4H-silicon carbide, Zn_Si defect, 4H polytype, Si(h) site, q = +1, S = 3/2, ~C_3v
functional: HSE
remark: such values missed their lab check; not corrected for spin contamination; values under 150 MHz may be the supercell's
zero-field splitting D (spin-spin part only): 72 MHz
size of the zero-field splitting E (spin-spin part only): 0.00 MHz

rutile phase of TiO2, (110) film clamped to the lattice of RhO2, space group Cmm2
functional: r2SCAN+rVV10
remark: not checked against measurements
strain energy relative to the stress-free cell: 72.7 meV per formula unit
mean in-plane stress (positive if tensile): 3.5 GPa
strain imposed on the film's plane through the basal lattice constant (positive if tensile): -2.44 %
strain imposed on the film's plane through lattice constant c (positive if tensile): 4.56 %

adsorbed MoOBr on β-phase Mo2N(001) with a mixed Mo–N termination
functional: optB88-vdW//rev-vdW-DF2
remark: the same calculation in rev-vdW-DF2 missed its lab check on binding energies
harmonic free energy of adsorption at 10 Pa (200 °C): -4.40 eV
harmonic free energy of adsorption at 10 Pa (300 °C): -4.10 eV
harmonic free energy of adsorption at 10 Pa (400 °C): -3.80 eV

(2×2)-O_hcp/Ru(0001) at θ_O = 0.25, C atom (in C8H10O2Ru; bonded to O and Ru, and to 3 Ru of the surface; one of 2 alike) of the adsorbed product of the step Ru(dmbd)(CO)3 → Ru(dmbd)(CO)2* + CO* (dmbd = 2,3-dimethylbutadiene), θ = 0.99 nm⁻²
functional: r2SCAN ΔSCF on r2SCAN+rVV10 geometries
remark: not checked against measurements; the product may have lower forms
core-level C 1s binding-energy shift (relative to C bonded to O and Ru in gaseous Ru(dmbd)(CO)3, after adding the adsorbate-free surface's work function): -2.45 eV
initial-state part of the C 1s shift (relative to C bonded to O and Ru in gaseous Ru(dmbd)(CO)3, after adding the adsorbate-free surface's work function): 0.72 eV
final-state (screening) part of the C 1s shift (relative to C bonded to O and Ru in gaseous Ru(dmbd)(CO)3, after adding the adsorbate-free surface's work function): -3.17 eV

amorphous InGaZnO4 quenched at 3 K/ps, O atom (bonded to 2 Ga and 1 Zn; 3.16 Å from the defect) at interstitial H (charge +1; as a hydroxyl; nearest metals Ga at 2.3 Å, Ga at 2.6 Å, In at 2.8 Å, In at 3.1 Å and In at 3.1 Å)
functional: r²SCAN
remark: not checked against measurements; a learned potential made the glass; without the cell's charged background, about 0.2 eV higher per unit of positive charge; with the core hole its sign may differ
initial-state O 1s binding-energy shift (relative to its element's mean in the defect-free film): -0.15 eV
initial-state O 1s binding-energy shift (relative to the same atom without the defect): -0.01 eV

single silicon solute atom on a substitutional site 1.4 Å below the (100) surface of molybdenum
functional: rev-vdW-DF2
height of Si above the clean surface's top atoms: -1.59 Å
displacement of Si from the lattice site: 0.25 Å
distance from Si to the nearest Mo: 2.46 Å
Bader charge of Si: -0.29 e
largest displacement of a host atom: 0.50 Å

CH3C(CH3)NCCH2* on Si-terminated CoSi2(111)
functional: RPBE//rev-vdW-DF2
remark: the same calculation in rev-vdW-DF2 missed its lab check
formation energy (against CH4(g), NH3(g) and H2(g)): 6.53 eV

reaction MoF6* + SiH3* → MoF5* + SiH3F* on Si-terminated hexagonal MoSi2(10-11)
functional: r2SCAN+rVV10//rev-vdW-DF2
remark: this method puts whole depositions too far uphill; the surface itself rearranges
reaction energy (each species adsorbed separately): -0.09 eV

amorphous SiO2 with a surface OH density of 4.1 nm⁻², band of the Si-Cl stretch of Cl bonded to Si (mixed with the skeletal bend at SiH bonded to Cl and two O; one mode per cell) at the reacting site after the step O-SiHCl2* + H2O → O-SiHCl(OH)* + HCl (earlier: SiHCl3 binds at O-H and loses Cl as HCl), cell covering 1.5 square nanometres
functional: rev-vdW-DF2
remark: not checked against measurements; one small patch, and a learned potential made the glass; the product may have lower forms; less sure, as it couples to atoms that were held
infrared intensity (per cell, field normal to the surface): 1.3 km/mol

intermediate in the aqueous cleavage of the Si-O bond of Si(OSiH3)2(CH3)-OSiH3 (a cluster model of a low-k organosilicate) by water (helped by F⁻), 3 further explicit waters, etchant at 1 mol/L, associative path; at this point: adduct
functional: B3LYP-D4/C-PCM
Si-O distance (bond to the leaving group): 1.665 Å

gallium nitride, Ga_i defect, charge +2, spin 1/2, about C3v symmetry, nucleus: N with 5 Ga at 1.95 to 2.23 Å, 1.95 Å from the atom with the most spin, mean of 3 alike
functional: r2SCAN on HSE06 geometries
remark: in a test radical the isotropic part was over 25% off the all-electron value
isotropic ¹⁴N hyperfine coupling a: 34.1 MHz
axial ¹⁴N hyperfine coupling b (A∥ = a + 2b): 3.35 MHz

rhodium silicide (Pnma), Ti_Rh defect
functional: r²SCAN
relaxation volume (192-site supercell): 4.2 Å³
distance from the defect atom to the nearest Si atom: 2.52 Å
displacement of the Ti defect atom from the center of its site: 0.10 Å
Bader charge of the Ti defect atom: 1.41 e

bare TiN(100) compared with a-Si3N4 terminated by 4.3 NH2 and 4.3 NH groups per nm², initial uptake of bis(ethylcyclopentadienyl)ruthenium after the inhibitor acetylacetone (enol) (100 Pa; a layer with a one-molecule gap in each cell wherever it stays), 10 Pa precursor partial pressure
functional: transition-state theory on rev-vdW-DF2//r2SCAN+rVV10 (no better than guessing on published processes)
remark: this method missed its lab check on sticking probabilities; first steps on ideal surfaces, not a film's selectivity; one patch of a glass that a learned potential made; the slab has a lower form; this approach missed its lab check on selectivity; uptake on Si3N4 is rough; uptake on TiN(100) is rough
log10 of the uptake rate on TiN(100) over that on Si3N4 (150 °C): 1.1
log10 of the uptake rate on TiN(100) over that on Si3N4 (250 °C): 1.0
log10 of the uptake rate on TiN(100) over that on Si3N4 (350 °C): 0.9

CH3N(CH2)CH2* → CH3N(CH)CH2* + H* on Ni(111)
functional: optB88-vdW//rev-vdW-DF2
remark: not checked against measurements
reaction energy (each species adsorbed separately): -0.06 eV

aluminum nitride, V_N-V_Al complex, charge -1, spin 1/2, about Cs symmetry, nucleus: Al with 4 N at 1.87 to 1.93 Å, 5.05 Å from the atom with the most spin, mean of 2 alike
functional: r2SCAN on HSE06 geometries
remark: the isotropic part lacks core polarization
isotropic ²⁷Al hyperfine coupling a: 7.14 MHz
axial ²⁷Al hyperfine coupling b (A∥ = a + 2b): 0.84 MHz

pair of neutral Mo and Te atoms in vacuum, lowest electronic state found, relative to the separated-atom limit
functional: scalar-relativistic MP2
remark: not checked against measurements
interaction energy (0.35 Å apart): 8501.2 eV
interaction energy (0.4 Å apart): 5841.0 eV
interaction energy (0.45 Å apart): 4200.8 eV
interaction energy (0.5 Å apart): 3124.3 eV
interaction energy (0.6 Å apart): 1798.3 eV
interaction energy (0.7 Å apart): 1039.4 eV

gas-phase dissociative ionization e⁻ + WO(OMe) → W(OMe) + O⁺ + 2 e⁻
functional: PBE0-D3(BJ)//ωB97X-D3(BJ)
remark: not checked against measurements; a ground state's spin is unsure
thermochemical threshold energy at 0 K: 21.59 eV

aqueous cleavage of the Si-N bond of Si(NH2)3-NH2 (a cluster model of silicon nitride) by H2O2 (keeping its O-O bond), associative pathway, 3 additional explicit waters, etchant concentration 1 mol/L
functional: ωB97M-V/SMD//B3LYP-D4
remark: this method missed its lab check; ωB97M-V's Si-N barriers are far below those from measured etch rates
Gibbs energy barrier at 25 °C (largest rise from the reactants or any minimum reached first): 51.0 kJ/mol
log10 of the Eyring rate per bond in s⁻¹ (25 °C, 1 mol/L of etchant): 3.9
log10 of the second-order Eyring rate constant per bond in L mol⁻¹ s⁻¹ (25 °C, dilute limit): 3.9

splitting of CH3OH* into CH3* and OH* on the (111) face of iridium with preadsorbed fluorine at 13.6 × 10¹⁴ cm⁻², 1.03 nm² of surface per periodic cell
functional: r2SCAN+rVV10//rev-vdW-DF2
remark: not checked against measurements
reaction energy (each species adsorbed separately): 0.54 eV

amorphous InGaZnO_x (In/Ga/Zn molar ratio 1/3/6), Zn atom (neighbours O at 1.93, 2.07 and 2.17 Å; H at 1.59 Å; nearest metal Ga at 2.72 Å; 1.59 Å from the defect) at an O vacancy holding one H (charge 0; as H on metal; the missing O was bonded to 1 Ga and 2 Zn; nearest metals Ga at 1.7 Å, Zn at 1.8 Å, Zn at 2.2 Å, Zn at 2.6 Å and Ga at 3.2 Å)
functional: LAK on r2SCAN geometries
remark: a learned potential made the glass; this form is never the stable one in HSE06
net s spin on the atom (in its PAW sphere): -0.008 electrons
net p spin on the atom (in its PAW sphere): 0.016 electrons
net d spin on the atom (in its PAW sphere): 0.030 electrons

(2×1) dimer reconstruction of silicon (100) bearing one chemisorbed hydrogen atom on each dimer atom, reaction Si-H* + AlMe2Cl → Si-AlMeCl* + CH4 (ligand exchange on a hydrogen-ended surface), calculated in a cell of 1.18 square nanometers
functional: transition-state theory on rev-vdW-DF2//r2SCAN+rVV10
remark: not checked against measurements
log10 of the rate constant of crossing the barrier in s⁻¹ (from the adsorbed state, 300 °C): 2.5
log10 of the rate constant of crossing the barrier in s⁻¹ (from the adsorbed state, 400 °C): 3.9

orthorhombic antimony selenide (Pnma), B_Sb defect, 4c site, 6 Se neighbors, mean distance 2.95 Å, chemical potentials giving the lowest formation energy: Δμ(B) = -0.44 eV, Δμ(Sb) = -0.67 eV (elemental references)
functional: r2SCAN+rVV10 with HSE06 band edges
remark: not checked against measurements
formation energy with Fermi level at valence band top (charge 0): 0.91 eV
formation energy with Fermi level in mid gap: 0.91 eV

gas-phase reaction GeMe3F → GeMe2F + Me
functional: CCSD(T)//PBE0-D3(BJ)
bond dissociation enthalpy at 298 K: 346.0 kJ/mol

first transition state in the aqueous oxidation of the Ga-As bond of Ga(OH)2(H2O)-AsH2 (a cluster model of GaAs) by H2O2, 2 further explicit waters, etchant at 1 mol/L, multistep oxidation; at this point: As-O forms, O-O breaks and 2 H transfers
functional: ωB97M-V/SMD//B3LYP-D4
remark: probably too high, as this functional overestimates saddles with a long O-O bond
Ga-As Wiberg bond order (bond to the leaving group): 0.90
intrinsic atomic orbital charge on the central Ga: 1.12 e
intrinsic atomic orbital charge on the leaving As: 0.05 e